First-principles data

Q: What does HISS+SOC give for AsS₂ [P2₁, #4]?
A: The calculated widest band gap in the vicinity of the Fermi level is 2.611 eV and the calculated energy gap between occupied and unoccupied states is 2.611 eV.